In the lab, YB6 (Pm-3m) shows a work function of 2.22 eV (Richardson work function, thermionic emission). According to PBE, the (111) surface of YB6 [Pm-3m] (11.8 Å film) has a work function of 4.29 eV.